TM run on orthorhombic Ti2PtAl3 in Cmmm, +1.5% shear deformation between [100] and [010] finished: near-Fermi-level density of states (DOS, window half-width ≈ 0.2 eV) = 0.672 states/eV per atom
DFT (LDA) run on Nb3HfO8 in Pmmm, on the lattice of Nb3VO8 finished: near-Fermi-level density of states (DOS, window half-width ≈ 0.4 eV) = 0.468 states/eV per atom
DFT (r2SCAN) run on tetragonal ordered In0.6Ga0.4P0.8As0.2 in I-4m2 finished: calculated E_gap = 1.0 eV
DFT (LDA) run on CuGa2PS2 in I-4m2, +3% uniaxial strain along [001] finished: effective mass of electrons = 0.10 m_0
HLE17 run on tetragonal NpNi2Ge2 in I4/mmm finished: total magnetic moment per atom = 0.0 Bohr magnetons per atom
DFT (r2SCAN) run on Fe4RhPd3 in P4/mmm finished: formation energy per atom = -0.1 eV atom⁻¹
DFT (PBEsol) run on CsZrI3 in P63/mmc, on the lattice of CsTiI3 finished: near-Fermi-level density of states (DOS, window half-width ≈ 0.2 eV) = 0.616 states/eV per atom
hybrid DFT (HSE06) run on orthorhombic ordered Cd0.75Hg0.25Te in Fmm2 finished: average volume per atom = 35 Å3/atom